First-principles data

compound  case  functional  remark  result
bare Ge(100), with buckled dimers (p(2×2))  N atom (in C6H18N3Sn; bonded to 2 C and Sn) of the adsorbed product of the step Sn(NMe2)4 → Sn(NMe2)3* + NMe2*, coverage 0.78 per nm²  HSE06 ΔSCF on r2SCAN+rVV10 geometries  its lab check passed, but had no case like this; the product may have lower forms  N 1s core-level binding energy (CLBE, from the surface's pre-adsorption vacuum level, aligned to one measured peak) 403.41 eV
vacuum-separated Hf0.5Zr0.5O2 (101) slab containing 2 cation planes and constructed from the tetragonal structure (space group P42/nmc)  indices based on a 3.6 × 3.6 × 5.2 Å unit cell, alternating Hf/Zr layers, 4 substitution(s) of 2 F for one O per 45 Å² on each side  r2SCAN on r2SCAN+rVV10 geometries  not checked against measurements; the film left that phase as it relaxed, and what it became depends on the search  absolute electrostatic potential energy difference between the vacuum regions on either side of the slab 0.05 eV